When V_O× in NbCsTeO6 in Ima2, orthorhombic is calculated with r²SCAN, the change in total cell magnetization due to one vacancy is 0.00 Bohr magnetons.
When V_Pt× in Ga5Pt3 in I4/m, tetragonal is calculated with r²SCAN, the change in total cell magnetization due to one vacancy is 0.00 Bohr magnetons.
We ran r2SCAN+U on a neutral O vacancy in Li2MnHfO4 in P4122 and found that its change in total cell magnetization due to one vacancy is 0.00 Bohr magnetons.
We ran r2SCAN+rVV10 on V_Se× in AlGe2Se in P-3m1, trigonal and found that its change in total cell magnetization due to one vacancy is 0.00 Bohr magnetons.
We ran r²SCAN on V_Cu× in CuKSe in P63/mmc, hexagonal and found that its change in total cell magnetization due to one vacancy is 0.00 Bohr magnetons.
We ran r²SCAN on V_O× in WY6O12 in R-3, rhombohedral and found that its change in total cell magnetization due to one vacancy is 0.00 Bohr magnetons.
We ran r²SCAN on V_Se× in Ac3AsSe3 in R3c, rhombohedral and found that its change in total cell magnetization due to one vacancy is 0.00 Bohr magnetons.
We ran HSE on V_Se× in AlAgCa3As2Se2 in Cc, monoclinic and found that its change in total cell magnetization due to one vacancy is 0.00 Bohr magnetons.
We ran r²SCAN on a neutral O vacancy in Ba8MgSc3Nb4O24 in Pm-3m and found that its change in total cell magnetization due to one vacancy is 0.00 Bohr magnetons.
When a neutral Nb vacancy in ScNb3O6 in P6322 is calculated with r²SCAN, the change in total cell magnetization due to one vacancy is 1 Bohr magnetons.
When V_W× in MoW2Se3S3 in Cmc21, orthorhombic is calculated with r2SCAN+rVV10, the change in total cell magnetization due to one vacancy is 0.00 Bohr magnetons.
When a neutral O vacancy in Ba2SrLa2Cu2Ti3O15 in Pma2 is calculated with r2SCAN+U, the change in total cell magnetization due to one vacancy is 0.22 Bohr magnetons.